DFT-PBE run on GdCrBeB6 (#44) finished: incompressibility = 201 GPa
DFT-PBE run on Na4ICl3 (Cmcm) finished: incompressibility = 16 GPa
r²SCAN+rVV10 run on NiB2O4 (nickel metaborate) (#15) finished: incompressibility = 223 GPa
DFT (r2SCAN) run on ThScSi (#129) finished: incompressibility = 84 GPa
DFT-PBE run on CaBe2Ge2 (P4/nmm) finished: incompressibility = 74 GPa
r²SCAN+rVV10 run on PtSi2As2 (#4) finished: incompressibility = 128 GPa
DFT (r2SCAN) run on CsAlF4 (cesium tetrafluoroaluminate) (#189) finished: incompressibility = 39 GPa
r²SCAN+U run on Co4Cr16O39 (#25) finished: incompressibility = 233 GPa